DFT results

Compound  Symmetry  Case  Theory  Remark  Magnetic moment [μB per atom]  experimental value
Cs2VMnF6  Fm-3m, no. 225  -  DFT (r2SCAN)  -  0.2  -
TaCrSiC3  P3m1, no. 156  -  HISS  -  0.5  -
MnSnF6  Fm-3m  -  PBEsol+U  not the ground state  0.6  -
MnCo5Pt2  I4/mmm, no. 139  -  r2SCAN+rVV10  -  1.8  -
Fe3GaSn2  P6/mmm, no. 191  -  LAK  -  0.0  -
L12 Ni3Fe  -  -3% uniaxial strain along [110], other dimensions held  PBEsol+SOC  -  1.2  unstrained Ni3Fe (Cu3Au type, Pm-3m): saturation moment per atom 1.2 μB (ordered, approximate)
Mn3Co  Pm-3m, no. 221  on the lattice of Mn3Ir  GAM  -  3.5  -
Rb2RuBr6  Fm-3m, no. 225  -  DFT (r2SCAN)  -  0.2  -
MnPt5  P2/m  -  HSEsol  -  1.0  -
IrNi  Pm-3m  on the lattice of IrAl  vdW-DF2  -  0.0  -
manganous oxide  Cmc21, no. 36  -3% biaxial strain in the (001) plane  LDA+U  -  0.0  -
TaPd2Ni  P4/mmm, no. 123  -  DFT (r2SCAN)  -  0.2  -
CuCdHgAs2O8  P1, no. 1  -  DFT (PBEsol)  -  0.1  -
Sr2MnHgO2Se2  Cm, no. 8  -  DFT (r2SCAN)  -  0.0  -
RuCuBi2O6  R3, no. 146  -  DFT-LDA  not the ground state  0.1  -
PtNi2Co3  P4/mmm, no. 123  -  PBEsol+SOC  -  1.1  -
HfZr2VN4  Pmmm  -  DFT-LDA  -  0.0  -
Ru4NiPd3Si4  I-42m, no. 121  -  hybrid DFT (HSE06)  -  0.5  -
Sr2Au2NiO2Se2  I4/mmm, no. 139  -  hybrid DFT (HSE06)  -  0.0  -
BaNiZnF6  P312, no. 149  -  RS-DDH  -  0.2  -
CrAgSe4  P2/m  -  DFT (PBEsol)  -  0.0  -
Ta2Fe2Ir3Rh  Fmmm, no. 69  -  hybrid DFT (HSE06)  -  0.7  -
Fe4Al3  I4/mmm, no. 139  +3% uniaxial strain along [001]  DFT (r2SCAN)  -  1.3  -
ZnMn2SnO6  R3  -  mBEEF  -  0.8  -